DFT results

| Formula | Space group | Case | Method | Remark | Result |
|---|---|---|---|---|---|
| dissociation of adsorbed NiHCl into NiCl* and H* on Al-terminated NiAl(100) | - | - | rev-vdW-DF2 | this method puts whole depositions too far uphill | reaction energy (each species adsorbed separately) 0.18 eV |
| reconstructed bare monoclinic HfO<sub>2</sub>(001) with 2.8 nm⁻² of O sites then each taken by 2 Cl | - | recoil ejection of HfCl from the surface, single trajectory, E<sub>recoil</sub> = 25.31 eV, HfCl with its bridging ligands kicked collectively along the outward normal, 5 Hf–O + 1 Hf–Cl + 1 Cl–Hf bonds to the surface, Hf depth 3.62 Å below the top atom, cell area 1.06 nm², 0 K, leaving fragment = kicked atoms + ligands still attached − any lost | r²SCAN molecular dynamics | - | kinetic energy of the departing fragment along the normal (at 10.66 fs) 23.13 eV; kinetic energy of the departing fragment along the normal (at 22.89 fs) 19.37 eV; kinetic energy of the departing fragment along the normal (at 36.2 fs) 16.05 eV; kinetic energy of the departing fragment along the normal (at 48.23 fs) 13.65 eV; kinetic energy of the departing fragment along the normal (at 63.84 fs) 10.99 eV; kinetic energy of the departing fragment along the normal (at 80.13 fs) 9.26 eV |
| silicon vacancy (V_Si) near the interface of SiO<sub>2</sub> with (001)-oriented Si<sub>0.75</sub>Ge<sub>0.25</sub> coherently strained to silicon | - | Si<sub>0.75</sub>Ge<sub>0.25</sub> side of interface 1, d = 0.9 Å, NN = 2 O + 2 Si | HISS | one site in one model; the defect moves or rebonds away from this site; includes a wider rearrangement of the stack; not converged with the cell's size; the same calculation in HSE06 missed its lab check | transition level above valence band of Si0.75Ge0.25 (0/-1) 0.80 eV |
| bixbyite In<sub>2</sub>O<sub>3</sub> | - | barium substitutional on indium, Wyckoff 8a site, 6-fold coordinated by O, mean neighbour distance 2.18 Å | DD-RSH-CAM | a lower state may be missing; a further charge may be stable; this method missed its lab check | highest stable charge 1 e |
| formation of [ReO<sub>3</sub>(C<sub>6</sub>H<sub>5</sub>O<sub>2</sub>)(H<sub>2</sub>O)] and H<sub>2</sub>O from [ReO<sub>3</sub>(OH)(H<sub>2</sub>O)] and C<sub>6</sub>H<sub>6</sub>O<sub>2</sub> in aqueous solution | - | ligand, in any protonation state: catecholate | ωB97M-V/C-PCM//B3LYP-D4 with no outer waters | not checked against measurements, and ωB97M-V/SMD's mean absolute error on binding constants is 9.3 log units | log10 of the equilibrium constant at 25 °C -1.7 |
| interphase-boundary diffusion of Pd along coincidence-matched Cu(111)/β-Si<sub>3</sub>N<sub>4</sub>(0001) | - | near-coincidence 9:1 cell, rotated through 0°, Si<sub>3</sub>N<sub>4</sub> layer under -0.3% and -0.3% in-plane strain | DFT-r2SCAN | this method missed its lab check; an idealized interface | segregation energy from its most stable site in bulk Cu (negative if bound) -0.14 eV |
| SiO<sub>2</sub>(101) (α-cristobalite, 4.9 single silanols/nm²) | - | band of the bend of OH bonded to Hf and Si (one mode per cell) at the reacting site before the step O-HfCl3* + MeNH2 → O-HfCl2(NHMe)* + HCl (earlier: HfCl4 binds at O-H and loses Cl as HCl), computational cell 1.6 nm² in area | rev-vdW-DF2 | not checked against measurements | infrared intensity (per cell, field normal to the surface) 110 km/mol |
| a-In-Ga-O (cation ratio In:Ga = 3:1) | - | In atom (bonded to 6 O; 3.59 Å from the defect) at an O vacancy with one H 2.3 Å away (charge -1; as H on metal; the missing O was bonded to 4 In; the metals nearest to the vacant site are Ga at 1.6 Å, In at 2.2 Å, In at 2.3 Å, In at 2.6 Å and In at 3.7 Å) | LAK on r²SCAN geometries | such values missed their lab check, which had only other elements; a learned potential made the glass; it may ionize in a larger cell; metals trap two of the electrons, and in HSE06 such forms are almost never as stable as charge +1 | quadrupole coupling C_Q of ¹¹⁵In 267 MHz |
| GaP | - | gallium vacancy, net magnetization 3 μB (q = 0), 2 μB (q = -1) | DFT-r2SCAN | the spin is unsure; such energies were too low in their lab check | vertical emission energy if radiative (electron capture at charge 0) 1.32 eV; vertical photoionization energy (electron release from charge -1) 1.73 eV; vertical emission energy if radiative (hole capture at charge -1) 0.12 eV; vertical photoionization energy (hole release from charge 0) 0.53 eV |
| Cd-doped 4H-SiC (P6₃mc, 1.3×10²¹ cm⁻³, 2.78% of Si sites substituted) | - | r2SCAN cell dimensions of the dopant-free crystal, periodic neutral dopants, h site 4-fold coordinated by C, local point group 3m, spin-orbit effects excluded | DFT-r2SCAN | not checked against measurements; another form is close in energy, and other methods may prefer it | magnetic moment per dopant 1.98 μB; magnetic moment on Cd 0.20 μB; magnetic moment on Cd's neighbors 0.70 μB |
| α-AlF<sub>3</sub>(11-20) | - | reaction Al(NMe2)* + F* + Ga(NMe2)3(g) → Al(NMe2)2* + GaF(NMe2)2(g) at a top Al atom (originally bonded to 5 F), periodic surface cell, 1.39 nm² in area | HSE06-D3(BJ)//r²SCAN+rVV10 | not checked against measurements; a state may be metastable | reaction energy of the ligand's uptake 0.30 eV |
| orthorhombic Ni<sub>2</sub>Si | Pnma | bismuth diffusion by exchange with a vacancy, from Bi_Ni plus V_Ni, ground-state pair has Bi moved to the Si sublattice, lattice parameters b < a < c | PBEsol on r²SCAN geometries | not checked against measurements; an upper bound; activation energies built on it missed their lab check | migration barrier (along [010]) 2.15 eV; upper bound on the migration barrier (in all three dimensions) 2.42 eV; top of the highest hop in which the guest moves (above the lowest guest-vacancy pair) 1.37 eV |
| N dangling bond (backed by two Si) near the interface of Si3N4 on GaN(1-100) | - | 3.1 Å into the amorphous Si3N4 from interface 1, total charge 0, reaction: N• + H2 → N-H + H | r²SCAN+rVV10 | one path at one site in one model; not checked against measurements | energy of the initial state relative to the neutral dangling bond alone and H2 in the gas 0.72 eV; energy of the transition state relative to the neutral dangling bond alone and H2 in the gas 1.02 eV; energy of the final state relative to the neutral dangling bond alone and H2 in the gas 0.16 eV; reaction energy from separated reactants to separated products 0.31 eV |
| non-crystalline Ta<sub>3</sub>N<sub>5</sub> | - | one triplet O2 molecule, most stable location in one simulation box, center-to-nearest-atom distance in undisturbed glass: 2.27 Å, shortest contact: O···Ta 2.28 Å | r²SCAN on r²SCAN+rVV10 geometries | not checked against measurements; a learned potential made the glass; the search can miss sites where the gas takes an electron or reacts; for the intact gas, which may also react with the glass; the gas is partly an ion, which semilocal DFT favours; some of the gas's spin passes to the glass | solution energy (from the free gas, negative if bound) 1.07 eV |
| free-standing HfO<sub>2</sub> slab (parent phase: tetragonal P42/nmc, orientation: (101), cation layers: 6) | - | indexed on a 3.6 × 3.6 × 5.2 Å cell, with 2 H2O taken up on each face, doped with 1 Ti for Hf per 45 Å² cell, dopants in the second cation layer at the face with the lower vacuum level before doping | r²SCAN on r²SCAN+rVV10 geometries | not checked against measurements; the doped film is only metastable; sensitive to the arrangement of H | change on doping in the vacuum-level step (face with the higher vacuum level before doping minus face with the lower vacuum level before doping) 0.48 eV |
| RuCp2 adsorbed on InP(100)-(2×2), ending in P dimers with one H each | - | adsorbed as the whole molecule, 0.72 per square nanometre | r²SCAN+rVV10 | not checked against measurements | adsorption energy (negative if bound) -0.66 eV |
| bare Mo(110) | - | N atom (bonded to 2 C and Zr, and to Mo of the surface; one of 3 alike) of intact adsorbed Zr(NEtMe)4, coverage 0.65 per nm² | r²SCAN ΔSCF on r²SCAN+rVV10 geometries | its lab check passed, but had no case like this | core-level N 1s binding energy (from the Fermi level, calibrated to one measured line) 398.55 eV |
| (0001)-oriented α-Al<sub>2</sub>O<sub>3</sub> with its surface hydroxylated to 15.3 bridging OH per nm² | - | N atom (in a molecule with no bond to the surface; bonded to 2 C and Si; accepting an H bond from O) of intact adsorbed SiMe3(NEt2), surface coverage 0.73 nm⁻² | r²SCAN ΔSCF on r²SCAN+rVV10 geometries | not checked against measurements | core-level N 1s binding-energy shift (relative to N bonded to 2 C and Si in gaseous SiMe3(NEt2)) -0.56 eV; initial-state part of the N 1s shift (relative to N bonded to 2 C and Si in gaseous SiMe3(NEt2)) 0.30 eV; final-state (screening) part of the N 1s shift (relative to N bonded to 2 C and Si in gaseous SiMe3(NEt2)) -0.86 eV |
| reaction SiH* → H* + Si* on Si-terminated Mo3Si(110) precovered with 4.4 Cl per nm² | - | slab area 1.35 × 10⁻¹⁴ cm² per cell | optB88-vdW//rev-vdW-DF2 | the same calculation in rev-vdW-DF2 missed its lab check on clean surfaces' barriers; the clean surface's value is doubtful | energy of the transition state less that on the clean surface, both relative to the gas -0.06 eV |
| amorphous Ga2O3 | - | O atom (bonded to 3 Ga; 2.87 Å from the defect) at interstitial H (charge -1; as H on metal; nearest metals Ga at 1.5 Å, Ga at 2.5 Å, Ga at 2.8 Å, Ga at 3.0 Å and Ga at 3.2 Å) | HSE06 on r²SCAN geometries | such values missed their lab check; a learned potential made the glass; usually not the lowest form at this charge; includes a lasting rearrangement of the glass; the sign means little, as η is near 1 | quadrupole coupling C_Q of ¹⁷O 3.56 MHz |
| clean Pt(111) | - | ordered monolayer of the phosphonic acid C18H39O3P (R-PO(OH)2 → RPO3H* + ½ H2, R = octadecyl), 4.28 molecules/nm², 2 per cell | r²SCAN+rVV10 on rev-vdW-DF2 geometries | this kind of calculation missed its lab check; such changes were mostly too negative | change in work function on coating -1.87 eV |
| Al_Si near the interface of the SiO<sub>2</sub>-capped polar faces of Al<sub>0.25</sub>Ga<sub>0.75</sub>N | - | depth 1.3 Å in a-SiO<sub>2</sub> from interface 2 with the N face (000-1) of Al<sub>0.25</sub>Ga<sub>0.75</sub>N, site with 1 N and 3 O neighbours | DFT-HSE06 | one site in one model | net spin moment (charge state +1) 0.00 μB; length of the Al atom's shortest bond, to O (charge state +1) 1.808 Å; intrinsic atomic orbital (IAO) charge of the Al atom (charge state +1) 1.33 e |
| amorphous Al<sub>2</sub>O<sub>3</sub> on an amorphous InGaZnO<sub>4</sub> substrate | - | Zn atom (bonded to 4 O at 1.98 to 2.17 Å and 1 F at 2.19 Å; bonded to the added F; 7.0 Å into the amorphous InGaZnO4 from the other interface) at an O vacancy with added F (charge +1; 6.3 Å into the amorphous InGaZnO4 from the interface) in a stack | PBEsol ΔSCF on HSE06 geometries | atoms' shifts narrowly missed their lab check; one small model of the interface | core-level Zn 2p binding-energy shift (relative to the mean line inside the amorphous InGaZnO4 without the defect) 0.72 eV; initial-state part of the Zn 2p shift (relative to the mean line inside the amorphous InGaZnO4 without the defect) 0.59 eV; final-state (screening) part of the Zn 2p shift (relative to the mean line inside the amorphous InGaZnO4 without the defect) 0.13 eV |
| Si | - | substitutional indium paired with substitutional gold, charge -1, spin 1/2, about Cs symmetry, nucleus: Si with 4 Si at 2.36 Å, 3.82 Å from the atom with the most spin, mean of 2 alike | DFT-HSE06 | the isotropic part lacks core polarization | principal ²⁹Si hyperfine value (smallest in size) -18.7 MHz; principal ²⁹Si hyperfine value (middle in size) -19.4 MHz; principal ²⁹Si hyperfine value (largest in size) -30.8 MHz |
| amorphous In-Ga-Zn-O (In:Ga:Zn = 1:1:2) | - | In atom (with a share of the trapped electrons; neighbours O at 2.11, 2.12, 2.25 and 2.44 Å; nearest metal Ga at 2.67 Å; 4.56 Å from the defect) at interstitial H (charge -1; as a hydroxyl; nearest metals Zn at 2.5 Å, Zn at 2.6 Å, Zn at 2.6 Å, Zn at 2.6 Å and In at 2.7 Å) | DFT-r2SCAN | such values missed their lab check, which had only other elements; a learned potential made the glass; it may ionize in a larger cell; metals trap two of the electrons, and in HSE06 such forms are almost never as stable as charge +1; includes a lasting rearrangement of the glass | quadrupole coupling C_Q of ¹¹⁵In 328 MHz; field-gradient asymmetry η 0.46 |
| a-In-Ga-O (cation ratio In:Ga = 2:1) | - | O atom (bonded to 3 In; 3.27 Å from the defect) at interstitial H (charge -1; as H on metal; nearest metals Ga at 1.6 Å, In at 2.1 Å, In at 2.6 Å, In at 3.2 Å and In at 3.5 Å) | DFT-r2SCAN | such values missed their lab check; a learned potential made the glass; usually not the lowest form at this charge | quadrupole coupling C_Q of ¹⁷O 4.71 MHz; field-gradient asymmetry η 0.18 |
| H-covered diamond(001)-2×1 | - | neutral S atom on C's site, 1.01 nm² cell | r²SCAN+rVV10 | this method missed its lab check; a carrier lies partly on the slab's underside; its electronic state is in doubt; the dopant has lost some of that site's bonds | segregation energy from the ninth atomic layer to the second atomic layer (negative if favourable) -5.23 eV; segregation energy from the ninth atomic layer to the third atomic layer (under a dimer row) (negative if favourable) -1.37 eV |
| a free-standing (100) film of 6 cation layers cut from rutile (P42/mnm) GeO2 | - | 2×2 cell, with 5 H2O taken up on each face per 51 Å² cell | r²SCAN+rVV10 | not checked against measurements; some molecules are loosely bound and turn easily; sensitive to the arrangement of H; the k-mesh can miss a band edge | electron affinity (from the bulk band edge, mean of both faces) 4.09 eV |
| amorphous In-Ga-Zn-O (In:Ga:Zn = 2:1:3) | - | H atom (of a hydroxyl; nearest O at 0.972 and 2.11 Å; its O has Ga at 2.04 Å (which has 5 O), Zn at 2.17 Å (6 O), In at 2.36 Å (5 O)) at interstitial H (charge +1; as a hydroxyl; nearest metals Ga at 2.5 Å, In at 2.5 Å, Ga at 2.8 Å, Zn at 2.9 Å and In at 2.9 Å) | DFT-r2SCAN | such values missed their lab check, which had only other elements; a learned potential made the glass | quadrupole coupling C_Q of ²H 0.276 MHz; field-gradient asymmetry η 0.07 |
| reaction Ir(EtCp)(cod)* → Ir(cod)* + (EtCp)* on Ir(111) precovered with 5.6 CO per nm² | - | 1.61 nm² cell, cod: 1,5-cyclooctadiene | harmonic transition-state theory on r²SCAN+rVV10//rev-vdW-DF2 | the same calculation in rev-vdW-DF2 missed its lab check on clean surfaces' barriers; the barrier may be too high, as the path starts above the reactants' lowest state; any barrier to entering the layer is left out; DFT didn't follow the whole path; may be too fast, as any rise to the separated fragments isn't counted | log10 of the reaction probability per collision from the gas (300 °C, if the layer doesn't block it) -1.4 |
| a-Ga-Zn-O (cation ratio Ga:Zn = 1:1) | - | H atom (neighbours Ga at 1.61 Å (which has 4 O), Ga at 2.03 Å (3 O); nearest O at 2.47 and 2.53 Å; H at 2.19 Å) at an O vacancy holding two H (charge 0; as two H on metals; the missing O was bonded to 2 Ga and 1 Zn; nearest metals Ga at 1.8 Å, Ga at 1.9 Å, Zn at 2.4 Å, Zn at 2.6 Å and Ga at 3.4 Å) | HSE06 on r²SCAN geometries | such values missed their lab check, which had only other elements; a learned potential made the glass; includes a lasting rearrangement of the glass | quadrupole coupling C_Q of ²H 0.082 MHz; field-gradient asymmetry η 0.14 |
| SnO<sub>2</sub> (P42/mnm) doped on the O site at an atomic ratio Br/(Br + O) = 1.04% (5.7×10²⁰ cm⁻³) | - | periodic neutral dopants on C<sub>2v</sub> sites, pristine r2SCAN cell, no SOC | TASK on r²SCAN geometries | not checked against measurements; another form is close in energy, and other methods may prefer it | number of free electrons per dopant 1 |